According to r²SCAN with semicore states, an O atom (bonded to 1 In and 2 Zn at 1.85 to 2.03 Å) in low-density amorphous InGaZnO4 (5.53 g/cm³) (melt-quench model no. 4, without defects) (remark: such values missed their lab check; a learned potential made the glass) has an oxygen-17 quadrupolar coupling C_Q of 4.95 MHz.
According to RPBE, Pb in Fm-3m (remark: not checked against measurements; the lattice has imaginary phonons at 295 K in one or more functionals) has a specific Sharvin conductance, (001) plane of 0.897 ×10¹⁵ S/m², a specific Sharvin conductance, (110) plane of 0.813 ×10¹⁵ S/m², a specific Sharvin conductance, (111) plane of 0.857 ×10¹⁵ S/m² and a ballistic conductance per area, mean over all planes of 0.856 ×10¹⁵ S/m².